Relaxed structures from a DFT study of C on O's site next to Ca on Al's site in Al2O3 (R-3c)

They can include metastable forms and reference structures, such as a clean host or a free molecule. Learned potentials proposed many of the starting structures, and made any amorphous part.

A periodic cell (Al75CCaO113, charge +1), relaxed in HSE06:
190
Lattice="4.7529 10.9763 -4.3267 7.1293 -9.6043 -4.3267 -11.8822 -1.372 -4.3267" pbc="T T T"
O -0.726 -1.486 -11.905
O 1.642 0.119 -11.886
O -0.928 1.369 -11.901
Al 0 -0.002 -11.064
Al -0.005 -2.741 -10.585
Al -2.356 1.36 -10.573
Al 2.366 1.385 -10.583
O 0.709 -1.264 -9.757
O 3.301 0.015 -9.757
O -1.664 -5.377 -9.74
O -3.883 -4.116 -9.744
O 0.91 -4.114 -9.74
O -1.669 -2.868 -9.747
O 3.11 -2.84 -9.723
O -4.057 -1.319 -9.73
O 5.48 -1.273 -9.712
O -1.463 -0.02 -9.739
O -3.956 1.269 -9.719
O 0.715 1.262 -9.746
O 5.492 1.256 -9.722
O -1.635 2.858 -9.734
O 3.111 2.855 -9.732
O -3.824 4.1 -9.71
O 0.933 4.11 -9.727
O -1.649 5.396 -9.741
Al 7.165 -1.401 -8.998
Al -4.748 -5.502 -8.858
Al -0.009 -5.499 -8.896
Al -2.388 -1.38 -8.873
Al 2.34 -1.338 -8.941
Al -4.745 2.723 -8.89
Al 0.007 2.739 -8.89
Al 4.76 2.763 -8.89
Al -2.377 6.873 -8.863
Al 4.751 0.058 -8.453
Al -4.756 -8.234 -8.415
Al -2.371 -4.117 -8.406
Al 2.334 -4.123 -8.444
Al -4.787 0.003 -8.376
Al -0.031 0.005 -8.427
Al 9.534 0.02 -8.438
Al -2.384 4.111 -8.397
Al 2.384 4.107 -8.414
Al -4.752 8.248 -8.394
O 6.508 -2.638 -7.657
O -0.923 -9.59 -7.564
O -3.111 -8.337 -7.567
O -5.478 -6.745 -7.557
O -0.722 -6.744 -7.573
O -3.284 -5.494 -7.574
O 1.454 -5.485 -7.578
O -0.725 -4.231 -7.579
O 4.014 -4.243 -7.638
O -3.082 -2.644 -7.558
O 1.638 -2.628 -7.588
O -0.925 -1.376 -7.575
O 8.659 -1.399 -7.632
O 3.806 -1.302 -7.616
O -3.108 -0.122 -7.57
O 1.612 -0.112 -7.628
O -5.476 1.498 -7.554
O -0.745 1.489 -7.585
O 4.026 1.481 -7.556
O 8.769 1.466 -7.57
O -3.296 2.745 -7.56
O 1.448 2.743 -7.578
O 6.218 2.755 -7.612
O -5.479 4.006 -7.576
O -0.73 4.014 -7.574
O 4.03 4.005 -7.574
O 8.781 3.994 -7.575
O -7.833 5.594 -7.578
O -3.099 5.601 -7.559
O 1.665 5.592 -7.581
O -5.671 6.867 -7.565
O -0.918 6.862 -7.56
O -3.1 8.12 -7.554
O -5.391 -4.232 -7.487
O -5.601 -1.389 -7.496
O 6.353 -0.169 -7.459
Al 4.795 -2.707 -7.272
Al 0.02 5.486 -6.754
Al -2.386 9.621 -6.753
Al -7.118 -6.918 -6.695
Al -2.361 -6.864 -6.733
Al 2.36 -6.864 -6.737
Al -0.019 -2.754 -6.73
Al 9.572 -2.795 -6.747
Al -4.691 -2.706 -6.662
Al -7.144 1.371 -6.733
Al -2.386 1.367 -6.735
Al 2.335 1.364 -6.725
Al 7.134 1.43 -6.703
Al -4.761 5.481 -6.745
Al 4.756 5.484 -6.732
Al 7.356 -1.383 -6.408
Al 2.383 -9.594 -6.258
Al 0.002 -5.487 -6.253
Al 4.727 -5.528 -6.286
Al 2.293 -1.373 -6.301
Al -7.147 -1.329 -6.299
Al -9.515 2.724 -6.253
Al -4.763 2.739 -6.252
Al -0.017 2.744 -6.254
Al -2.38 6.855 -6.271
Al 2.405 6.855 -6.262
Al -4.714 -5.495 -6.203
Al -2.356 -1.364 -6.235
Al 4.756 2.763 -6.244
Al 7.114 6.838 -6.203
O 3.281 -2.815 -5.457
O 2.884 0.1 -5.468
O 3.11 -8.116 -5.418
O 0.923 -6.855 -5.42
O 5.666 -6.853 -5.412
O -1.641 -5.602 -5.413
O 3.102 -5.597 -5.412
O 7.838 -5.587 -5.411
O 5.435 -4.077 -5.385
O -8.79 -4.03 -5.367
O -4.004 -4.005 -5.373
O 0.736 -4.006 -5.41
O -6.207 -2.751 -5.398
O -1.453 -2.752 -5.406
C 4.801 -2.733 -5.351
O -8.797 -1.478 -5.36
O -3.992 -1.487 -5.366
O 0.701 -1.501 -5.414
O -6.402 0.119 -5.392
O -1.648 0.117 -5.407
O -8.596 1.393 -5.382
O -3.835 1.37 -5.404
O 0.865 1.407 -5.407
O 5.796 1.546 -5.434
O -6.407 2.638 -5.407
O -1.663 2.635 -5.419
O 3.109 2.619 -5.411
O -4.039 4.232 -5.424
O 0.737 4.224 -5.421
O 5.492 4.25 -5.415
O -1.455 5.498 -5.401
O 3.303 5.481 -5.412
O 0.754 6.728 -5.45
O 5.474 6.752 -5.405
O 3.114 8.349 -5.42
O 0.914 9.609 -5.401
Ca 4.878 -0.306 -4.933
Al 4.748 -8.226 -4.568
Al -2.359 -4.122 -4.561
Al -9.509 0.008 -4.566
Al -4.759 0.001 -4.568
Al 0.006 0.017 -4.569
Al -2.388 4.098 -4.606
Al 2.399 4.089 -4.571
Al 4.755 8.233 -4.568
Al 2.36 -4.143 -4.534
Al 2.383 -6.863 -4.098
Al -4.743 -2.745 -4.066
Al 0.004 -2.739 -4.085
Al 2.418 1.343 -4.078
Al -7.132 1.373 -4.094
Al -2.383 1.366 -4.091
Al 0.051 5.428 -4.132
Al 4.766 5.477 -4.096
Al 4.771 -2.736 -3.422
O -3.118 2.86 -3.256
O -0.928 4.118 -3.259
O 1.661 5.369 -3.253
O 1.651 -5.384 -3.242
O 3.81 -4.174 -3.171
O -0.91 -4.119 -3.247
O -3.096 -2.859 -3.231
O 1.653 -2.863 -3.233
O -5.481 -1.266 -3.229
O -0.729 -1.257 -3.249
O -3.301 0 -3.238
O 1.431 0.006 -3.231
O -5.485 1.257 -3.24
O -0.747 1.267 -3.237
O 3.994 1.294 -3.181
O 1.646 2.856 -3.246
O 3.833 4.123 -3.245
O 3.951 -1.272 -3.066
Al -2.367 -1.372 -2.419
Al -0.001 2.743 -2.412
Al 2.311 -1.355 -2.346
Al -0.013 0.017 -1.927
O 0.904 -1.364 -1.071
O -1.656 -0.107 -1.082
O 0.717 1.495 -1.076

A periodic cell (Al75CCaO113, charge -1, net moment 2 μB), relaxed in HSE06:
190
Lattice="4.7529 10.9763 -4.3267 7.1293 -9.6043 -4.3267 -11.8822 -1.372 -4.3267" pbc="T T T"
O -0.723 -1.469 -11.901
O 1.651 0.116 -11.894
O -0.927 1.381 -11.882
Al 0.001 0.004 -11.058
Al -0.001 -2.738 -10.58
Al -2.376 1.371 -10.573
Al 2.378 1.372 -10.581
O 3.299 -0.012 -9.759
O 5.493 1.256 -9.764
O -1.657 -5.354 -9.7
O -3.839 -4.086 -9.691
O 0.914 -4.117 -9.732
O -1.643 -2.846 -9.729
O 3.079 -2.85 -9.744
O -3.999 -1.27 -9.744
O 0.723 -1.255 -9.738
O 5.489 -1.254 -9.747
O -1.454 0.003 -9.733
O -4.019 1.258 -9.735
O 0.73 1.268 -9.726
O -1.655 2.85 -9.742
O 3.102 2.857 -9.734
O -3.828 4.105 -9.736
O 0.924 4.119 -9.722
O -1.658 5.382 -9.734
Al -4.76 -5.469 -8.868
Al -0.005 -5.492 -8.891
Al -2.368 -1.374 -8.892
Al 2.373 -1.371 -8.905
Al 7.141 -1.382 -8.895
Al -4.765 2.738 -8.889
Al 4.75 2.721 -8.911
Al -0.011 2.756 -8.891
Al -2.372 6.864 -8.892
Al -4.75 -8.219 -8.374
Al -2.378 -4.114 -8.403
Al 2.364 -4.12 -8.417
Al -4.746 -0.007 -8.417
Al -0.001 0.002 -8.418
Al 4.771 -0.03 -8.443
Al 9.518 0.005 -8.421
Al -2.398 4.116 -8.42
Al 2.381 4.119 -8.407
Al -4.753 8.243 -8.418
O 4.054 1.444 -7.662
O -0.921 -9.6 -7.575
O -3.102 -8.341 -7.55
O -0.73 -6.747 -7.561
O 1.449 -5.489 -7.564
O -5.483 -4.232 -7.556
O -0.729 -4.227 -7.563
O 3.996 -4.226 -7.559
O -3.093 -2.631 -7.559
O 1.638 -2.64 -7.577
O 6.395 -2.626 -7.569
O -5.637 -1.398 -7.579
O -0.919 -1.367 -7.576
O 3.835 -1.395 -7.596
O 8.592 -1.362 -7.573
O -3.103 -0.115 -7.574
O 1.656 -0.13 -7.596
O 6.414 -0.122 -7.584
O -5.48 1.475 -7.572
O -0.743 1.481 -7.579
O 8.787 1.483 -7.575
O -3.308 2.74 -7.573
O 6.224 2.727 -7.58
O -5.472 4.007 -7.566
O -0.761 3.999 -7.618
O 8.77 4 -7.57
O -7.848 5.629 -7.554
O -3.119 5.607 -7.583
O -5.668 6.877 -7.563
O -0.927 6.863 -7.574
O -3.103 8.129 -7.578
O -5.489 -6.746 -7.538
O -3.299 -5.477 -7.542
O -7.982 2.794 -7.466
O 1.462 2.755 -7.549
O 4.022 4.004 -7.544
O 1.655 5.588 -7.532
Al 2.415 1.329 -6.782
Al -7.131 -6.87 -6.723
Al -2.377 -6.856 -6.722
Al 2.367 -6.867 -6.732
Al -4.74 -2.751 -6.725
Al -0.01 -2.746 -6.733
Al 4.754 -2.749 -6.733
Al 9.501 -2.73 -6.718
Al 7.154 1.347 -6.733
Al -7.146 1.372 -6.732
Al -2.398 1.368 -6.728
Al -4.758 5.492 -6.732
Al -0.054 5.476 -6.721
Al 4.774 5.537 -6.728
Al -2.372 9.614 -6.745
Al 2.382 -9.607 -6.257
Al -7.118 -1.378 -6.258
Al 2.372 -1.425 -6.262
Al 7.137 -1.38 -6.252
Al -0.049 2.71 -6.258
Al 4.821 2.7 -6.287
Al -2.405 6.88 -6.252
Al 2.384 6.917 -6.262
Al -4.757 -5.49 -6.233
Al 0 -5.488 -6.248
Al 4.72 -5.473 -6.246
Al -2.375 -1.369 -6.25
Al -4.764 2.742 -6.245
Al -9.54 2.802 -6.249
Al 7.163 6.87 -6.247
O 0.924 1.335 -5.464
O 3.276 2.32 -5.518
O 3.469 5.753 -5.452
O 3.101 -8.123 -5.407
O 0.913 -6.868 -5.403
O 5.643 -6.843 -5.384
O -1.647 -5.602 -5.398
O 3.089 -5.607 -5.403
O -8.76 -3.99 -5.412
O -4.019 -4.009 -5.392
O 0.731 -4.006 -5.417
O 5.474 -4.006 -5.394
O 3.3 -2.776 -5.413
O -6.198 -2.744 -5.405
O -1.459 -2.739 -5.422
O -8.777 -1.476 -5.415
O -4.019 -1.486 -5.405
O 0.718 -1.494 -5.424
O 5.494 -1.505 -5.413
O 3.129 -0.032 -5.408
O -6.402 0.106 -5.407
O -1.652 0.111 -5.409
O 5.731 1.329 -5.429
O -8.588 1.382 -5.394
O -3.847 1.361 -5.412
O -6.383 2.627 -5.371
O -1.694 2.615 -5.411
O -4.037 4.229 -5.406
O 0.42 4.234 -5.442
O 5.472 4.217 -5.405
O -1.543 5.548 -5.392
O 0.736 6.741 -5.403
O 5.58 6.792 -5.389
O 3.116 8.393 -5.417
O 0.924 9.605 -5.413
O 7.828 -5.578 -5.325
Ca 2.407 4.081 -4.847
Al 4.749 -8.23 -4.561
Al -2.36 -4.111 -4.564
Al 2.368 -4.124 -4.562
Al -9.512 0.01 -4.578
Al -4.76 -0.004 -4.571
Al 0.007 0.01 -4.571
Al 4.794 -0.032 -4.577
Al -2.386 4.129 -4.57
Al 4.768 8.234 -4.574
Al 2.475 1.24 -4.165
Al 2.373 -6.865 -4.089
Al 4.751 -2.759 -4.085
Al -4.749 -2.747 -4.085
Al 0.01 -2.725 -4.101
Al -7.131 1.376 -4.09
Al -2.383 1.376 -4.087
Al -0.014 5.478 -4.063
Al 4.757 5.511 -4.066
O -0.906 -4.085 -3.297
O 1.66 -2.861 -3.257
O -5.476 -1.264 -3.254
O -0.732 -1.252 -3.254
O 1.454 -0.063 -3.269
O 4.102 1.204 -3.257
O 1.655 -5.381 -3.247
O 3.835 -4.128 -3.24
O -3.1 -2.845 -3.243
O 4.045 -1.287 -3.234
O -3.302 0.003 -3.247
O -5.484 1.254 -3.242
O -0.742 1.265 -3.233
C 1.663 2.648 -3.162
O -3.123 2.853 -3.243
O -0.978 4.136 -3.214
O 1.571 5.434 -3.14
Al 2.385 -1.383 -2.406
Al -2.367 -1.349 -2.405
Al -0.078 2.785 -2.321
Al 0.01 0.011 -1.931
O 0.928 -1.365 -1.082
O -1.649 -0.091 -1.086
O 0.692 1.469 -1.023

A periodic cell (Al75CCaO113, charge -2, net moment 1 μB), relaxed in HSE06:
190
Lattice="4.7529 10.9763 -4.3267 7.1293 -9.6043 -4.3267 -11.8822 -1.372 -4.3267" pbc="T T T"
O -0.722 -1.459 -11.9
O 1.656 0.113 -11.884
O -0.931 1.388 -11.883
Al 0.003 0.015 -11.062
Al 0.002 -2.733 -10.581
Al -2.374 1.374 -10.578
Al 2.379 1.372 -10.586
O 3.299 -0.012 -9.752
O 5.493 1.256 -9.757
O -1.665 -5.354 -9.702
O -3.845 -4.072 -9.678
O 0.915 -4.116 -9.733
O -1.642 -2.84 -9.729
O 3.081 -2.846 -9.742
O -4.004 -1.265 -9.742
O 0.722 -1.254 -9.735
O 5.486 -1.252 -9.743
O -1.455 0.005 -9.734
O -4.017 1.261 -9.736
O 0.729 1.267 -9.727
O -1.655 2.852 -9.741
O 3.102 2.856 -9.732
O -3.823 4.108 -9.739
O 0.923 4.118 -9.721
O -1.656 5.384 -9.733
Al -4.758 -5.471 -8.873
Al -0.012 -5.497 -8.902
Al -2.371 -1.371 -8.893
Al 2.371 -1.368 -8.899
Al 7.14 -1.381 -8.889
Al -4.761 2.739 -8.889
Al 4.748 2.723 -8.905
Al -0.009 2.754 -8.886
Al -2.371 6.866 -8.892
Al -4.746 -8.211 -8.414
Al -2.38 -4.12 -8.405
Al 2.361 -4.121 -8.415
Al -4.754 -0.006 -8.413
Al 0 0.004 -8.418
Al 4.766 -0.026 -8.436
Al 9.515 0.008 -8.419
Al -2.395 4.117 -8.42
Al 2.379 4.115 -8.402
Al -4.752 8.249 -8.418
O 4.05 1.445 -7.654
O -0.916 -9.605 -7.562
O -0.725 -6.743 -7.551
O 1.449 -5.485 -7.56
O -5.486 -4.23 -7.555
O -0.73 -4.225 -7.565
O 3.988 -4.221 -7.557
O -3.094 -2.63 -7.559
O 1.636 -2.639 -7.576
O 6.388 -2.619 -7.568
O -5.639 -1.398 -7.578
O -0.92 -1.367 -7.578
O 3.831 -1.391 -7.59
O 8.589 -1.349 -7.566
O -3.106 -0.115 -7.576
O 1.655 -0.131 -7.595
O 6.409 -0.117 -7.58
O -5.475 1.479 -7.57
O -0.745 1.482 -7.584
O 8.783 1.487 -7.574
O -3.301 2.739 -7.573
O 1.459 2.75 -7.553
O 6.223 2.728 -7.58
O -5.441 4.022 -7.576
O -0.761 4.002 -7.618
O 4.027 4.003 -7.555
O 8.77 4.004 -7.573
O -7.842 5.649 -7.558
O -3.113 5.611 -7.583
O -5.663 6.882 -7.56
O -0.927 6.865 -7.574
O -3.102 8.129 -7.576
O -3.101 -8.343 -7.55
O -5.493 -6.746 -7.536
O -3.299 -5.471 -7.53
O 1.654 5.593 -7.542
O -7.885 2.865 -7.447
Al -7.128 -6.869 -6.724
Al -2.378 -6.858 -6.724
Al 2.367 -6.864 -6.732
Al -4.744 -2.751 -6.726
Al -0.012 -2.746 -6.733
Al 4.748 -2.748 -6.731
Al 9.505 -2.725 -6.712
Al 2.408 1.326 -6.749
Al -7.163 1.392 -6.733
Al -2.392 1.366 -6.729
Al 7.15 1.353 -6.73
Al -4.751 5.497 -6.73
Al -0.049 5.479 -6.72
Al 4.771 5.529 -6.728
Al -2.373 9.613 -6.739
Al 2.38 -9.607 -6.256
Al -0.002 -5.49 -6.252
Al -7.116 -1.369 -6.259
Al -2.378 -1.374 -6.253
Al 2.365 -1.414 -6.253
Al 4.809 2.707 -6.281
Al -9.549 2.761 -6.291
Al -2.402 6.882 -6.251
Al 2.385 6.905 -6.256
Al -4.756 -5.493 -6.237
Al 4.736 -5.48 -6.25
Al 7.13 -1.376 -6.246
Al -4.762 2.744 -6.247
Al -0.038 2.716 -6.246
Al 7.164 6.871 -6.249
O 0.905 1.321 -5.479
O 3.266 2.339 -5.514
O 0.44 4.249 -5.453
O 3.47 5.74 -5.455
O 3.103 -8.124 -5.407
O 0.917 -6.868 -5.402
O 5.649 -6.855 -5.407
O -1.646 -5.604 -5.397
O 3.095 -5.607 -5.403
O -8.759 -3.99 -5.412
O -4.023 -4.009 -5.392
O 0.731 -4.009 -5.417
O 5.469 -3.999 -5.395
O 3.294 -2.77 -5.41
O -6.2 -2.743 -5.405
O -1.463 -2.745 -5.425
O -8.776 -1.476 -5.412
O -4.02 -1.49 -5.404
O 0.71 -1.499 -5.423
O 5.482 -1.493 -5.41
O 3.105 -0.014 -5.397
O -6.388 0.101 -5.404
O -1.66 0.102 -5.418
O 5.725 1.336 -5.426
O -8.539 1.386 -5.35
O -3.845 1.358 -5.412
O -6.358 2.63 -5.353
O -1.691 2.614 -5.411
O -4.032 4.233 -5.406
O 5.489 4.223 -5.42
O -1.543 5.55 -5.395
O 0.73 6.753 -5.41
O 5.581 6.797 -5.388
O 3.111 8.388 -5.412
O 0.919 9.606 -5.411
O 7.824 -5.566 -5.303
Ca 2.414 4.073 -4.739
Al 4.756 -8.227 -4.567
Al -2.363 -4.116 -4.562
Al 2.37 -4.125 -4.564
Al -9.509 0.023 -4.589
Al -4.762 -0.008 -4.57
Al -0.004 0.009 -4.565
Al 4.762 -0.014 -4.574
Al -2.384 4.131 -4.569
Al 4.765 8.24 -4.571
Al 2.374 -6.866 -4.09
Al 4.751 -2.751 -4.086
Al -4.749 -2.748 -4.085
Al 0.009 -2.73 -4.101
Al 2.414 1.308 -4.096
Al -7.127 1.374 -4.086
Al -2.4 1.367 -4.091
Al -0.009 5.479 -4.06
Al 4.781 5.533 -4.071
O -0.905 -4.091 -3.298
O 1.661 -2.865 -3.256
O -0.74 -1.275 -3.252
O 1.437 -0.079 -3.263
O 1.656 -5.379 -3.25
O 3.836 -4.125 -3.241
O -3.101 -2.849 -3.243
O -5.479 -1.27 -3.25
O 4.04 -1.286 -3.232
O -3.314 -0.007 -3.249
O -0.796 1.211 -3.234
O 4.103 1.207 -3.25
O -5.482 1.251 -3.233
O -3.131 2.851 -3.248
O -0.997 4.143 -3.228
C 1.672 2.723 -3.109
O 1.561 5.491 -3.143
Al -2.37 -1.356 -2.404
Al 2.382 -1.381 -2.408
Al -0.054 2.739 -2.415
Al 0.008 0.008 -1.928
O 0.928 -1.371 -1.078
O -1.655 -0.102 -1.081
O 0.687 1.442 -0.997

A periodic cell (Al75CCaO113, charge +1), relaxed in DD-r2SCAN (32.2% exact exchange):
190
Lattice="4.7188 10.8976 -4.2966 7.0782 -9.5354 -4.2966 -11.797 -1.3622 -4.2966" pbc="T T T"
O -0.722 -1.475 -11.818
O 1.63 0.117 -11.8
O -0.921 1.358 -11.814
Al -0.001 -0.002 -10.982
Al -0.006 -2.722 -10.508
Al -2.339 1.35 -10.496
Al 2.349 1.374 -10.506
O -1.652 -5.339 -9.668
O -3.855 -4.088 -9.673
O 0.903 -4.085 -9.668
O -1.658 -2.847 -9.676
O 3.088 -2.82 -9.65
O -4.03 -1.311 -9.658
O 0.704 -1.256 -9.685
O -1.454 -0.02 -9.668
O 3.276 0.014 -9.685
O 5.453 1.247 -9.65
O 0.709 1.253 -9.675
O -1.624 2.837 -9.663
O 3.088 2.833 -9.66
O 0.925 4.08 -9.656
O -1.638 5.359 -9.67
O 5.44 -1.266 -9.639
O -3.926 1.261 -9.647
O -3.798 4.071 -9.64
Al 7.113 -1.391 -8.929
Al 2.322 -1.328 -8.873
Al -4.712 -5.464 -8.793
Al -0.009 -5.46 -8.83
Al -2.372 -1.37 -8.808
Al -4.711 2.704 -8.824
Al 0.006 2.719 -8.824
Al 4.726 2.743 -8.824
Al -2.361 6.823 -8.795
Al -4.722 -8.176 -8.353
Al 2.316 -4.095 -8.382
Al -0.031 0.005 -8.366
Al 9.465 0.019 -8.376
Al 4.715 0.057 -8.391
Al 2.366 4.078 -8.352
Al -2.354 -4.088 -8.345
Al -4.752 0.004 -8.314
Al -2.367 4.081 -8.336
Al -4.718 8.188 -8.334
O 3.983 -4.215 -7.58
O 6.459 -2.62 -7.599
O 8.594 -1.388 -7.574
O 3.779 -1.292 -7.556
O 1.599 -0.111 -7.571
O 6.174 2.735 -7.556
O -0.916 -9.522 -7.508
O -3.089 -8.278 -7.511
O -5.439 -6.698 -7.501
O -0.718 -6.697 -7.516
O -3.26 -5.456 -7.517
O 1.444 -5.447 -7.522
O -0.721 -4.2 -7.523
O -3.06 -2.626 -7.501
O 1.626 -2.611 -7.531
O -0.918 -1.367 -7.519
O -3.086 -0.121 -7.514
O -5.437 1.488 -7.497
O -0.741 1.477 -7.529
O 3.996 1.469 -7.498
O 8.705 1.454 -7.514
O -3.272 2.726 -7.504
O 1.437 2.724 -7.522
O -5.441 3.979 -7.52
O -0.726 3.986 -7.518
O 4.001 3.977 -7.517
O 8.717 3.965 -7.518
O -7.779 5.553 -7.522
O -3.077 5.56 -7.503
O 1.652 5.551 -7.524
O -5.63 6.817 -7.508
O -0.912 6.812 -7.503
O -3.079 8.062 -7.498
O -5.352 -4.202 -7.431
O -5.559 -1.379 -7.44
O 6.304 -0.168 -7.4
Al 4.757 -2.691 -7.22
Al -2.344 -6.816 -6.681
Al 2.343 -6.815 -6.686
Al 9.501 -2.774 -6.695
Al -0.019 -2.734 -6.679
Al -7.092 1.361 -6.682
Al -2.369 1.357 -6.684
Al 2.316 1.355 -6.674
Al 7.082 1.42 -6.652
Al -4.727 5.442 -6.694
Al 0.019 5.447 -6.702
Al 4.722 5.446 -6.681
Al -2.369 9.551 -6.7
Al -7.068 -6.869 -6.644
Al -4.658 -2.688 -6.612
Al 7.299 -1.376 -6.358
Al 2.276 -1.363 -6.253
Al -7.096 -1.32 -6.254
Al 2.365 -9.526 -6.211
Al -4.68 -5.457 -6.158
Al 4.694 -5.489 -6.238
Al 0.002 -5.448 -6.207
Al -2.34 -1.355 -6.19
Al -9.446 2.704 -6.207
Al -4.729 2.719 -6.205
Al -0.018 2.725 -6.208
Al 4.72 2.746 -6.197
Al -2.364 6.806 -6.225
Al 2.387 6.805 -6.216
Al 7.062 6.789 -6.159
O 3.087 -8.058 -5.376
O 0.915 -6.806 -5.378
O 5.625 -6.805 -5.37
O -1.629 -5.562 -5.371
O 3.081 -5.556 -5.371
O 7.783 -5.548 -5.37
O 0.731 -3.978 -5.369
O 3.26 -2.79 -5.415
O -6.163 -2.733 -5.357
O -1.444 -2.733 -5.365
O 0.695 -1.49 -5.373
O -6.356 0.117 -5.351
O -1.637 0.115 -5.366
O 2.858 0.1 -5.425
O -3.809 1.359 -5.363
O 0.856 1.398 -5.366
O 5.754 1.542 -5.391
O -6.361 2.62 -5.366
O -1.651 2.616 -5.378
O 3.085 2.602 -5.371
O -4.01 4.201 -5.383
O 0.731 4.193 -5.379
O 5.452 4.221 -5.374
O 3.278 5.442 -5.371
O -1.447 5.458 -5.359
O 0.747 6.681 -5.407
O 5.434 6.705 -5.364
O 3.09 8.288 -5.378
O 0.905 9.54 -5.359
O -8.726 -4.002 -5.327
O -3.975 -3.978 -5.332
O 5.401 -4.05 -5.346
C 4.778 -2.709 -5.312
O -8.733 -1.467 -5.32
O -3.964 -1.476 -5.325
O -8.535 1.382 -5.342
Ca 4.845 -0.301 -4.903
Al -2.372 4.067 -4.569
Al 4.714 -8.168 -4.532
Al -2.342 -4.093 -4.525
Al 2.345 -4.112 -4.5
Al -9.441 0.008 -4.53
Al -4.726 0 -4.532
Al 0.005 0.017 -4.533
Al 2.381 4.06 -4.535
Al 4.72 8.174 -4.531
Al 2.366 -6.813 -4.067
Al 0.004 -2.719 -4.054
Al -7.081 1.362 -4.063
Al -2.366 1.355 -4.06
Al 0.05 5.389 -4.099
Al 4.731 5.438 -4.065
Al -4.71 -2.725 -4.035
Al 2.4 1.333 -4.047
Al 4.737 -2.717 -3.394
O 1.639 -5.346 -3.217
O -0.903 -4.089 -3.221
O -3.075 -2.838 -3.204
O 1.641 -2.841 -3.208
O -5.443 -1.259 -3.203
O -0.725 -1.249 -3.222
O -3.277 -0.001 -3.212
O 1.42 0.007 -3.205
O -5.446 1.248 -3.214
O -0.743 1.258 -3.21
O 3.966 1.286 -3.158
O -3.096 2.837 -3.23
O 1.633 2.835 -3.22
O -0.921 4.088 -3.233
O 3.806 4.094 -3.219
O 1.648 5.331 -3.227
O 3.784 -4.145 -3.148
O 3.922 -1.264 -3.044
Al -2.351 -1.363 -2.397
Al -0.001 2.722 -2.391
Al 2.295 -1.344 -2.327
Al -0.014 0.017 -1.91
O 0.896 -1.355 -1.06
O -1.645 -0.106 -1.071
O 0.712 1.482 -1.065
